{"formula": "non-crystalline InGaZnO₄ formed by cooling at 270 kelvin per picosecond", "case": "In atom (neighbours O at 2.10, 2.13, 2.19, 2.26 and 2.55 Å; H at 1.78 Å; nearest metal Ga at 3.01 Å; 1.78 Å from the defect) at an O vacancy holding two H (charge 0; as two H on metals; the missing O was bonded to 2 In and 1 Ga; nearest metals Ga at 1.8 Å, In at 2.3 Å, Zn at 2.8 Å, In at 2.9 Å and Zn at 3.5 Å)", "xc": "r2SCAN ΔSCF", "remark": "not checked against measurements; a learned potential made the glass; includes a lasting rearrangement of the glass", "core-level In 3d binding-energy shift (relative to its element's mean in the defect-free film) [eV]": 0.04}
{"formula": "amorphous In₂O₃ (a-In₂O₃)", "case": "In atom (neighbours O at 2.13, 2.14, 2.15, 2.17, 2.28 and 2.30 Å; nearest metal In at 3.13 Å), sample 1, generated by quenching, no defect introduced", "xc": "HSE06 ΔSCF on r2SCAN geometries", "remark": "not checked against measurements; a learned potential made the glass", "core-level In 3d binding-energy shift (relative to its element's mean in the defect-free film) [eV]": -0.19}
{"formula": "amorphous In-Ga-Zn-O (In:Ga:Zn = 10:1:1)", "case": "In atom (with a share of the trapped electrons; neighbours O at 2.06, 2.14 and 2.19 Å; nearest metal In at 3.07 Å; 3.76 Å from the defect) at interstitial H (charge -1; as a hydroxyl; nearest metals In at 2.6 Å, In at 2.7 Å, In at 2.7 Å, In at 2.8 Å and In at 2.9 Å)", "xc": "LAK ΔSCF on r2SCAN geometries", "remark": "not checked against measurements; a learned potential made the glass; it may ionize in a larger cell; metals trap two of the electrons, and in HSE06 such forms are almost never as stable as charge +1; without the cell's charged background, about 0.2 eV higher per unit of positive charge", "core-level In 3d binding-energy shift (relative to its element's mean in the defect-free film) [eV]": -0.35}